Within r2SCAN+rVV10, monoclinic rubidium cerium actinium telluride Rb2CeAcTe4 (space group P2/m) is found to have an electron density-of-states effective mass of 17 m0, an effective density of states in the conduction band at 300 K of 1.8e+21 cm⁻³, an energy of the next same-spin conduction band above the lowest conduction band of 0.00 eV, a m_h* (DOS) of 24 m0, a valence-band effective DOS at 300 K of 2.9e+21 cm⁻³ and an energy separation to the next valence band of the same spin of 0.77 eV.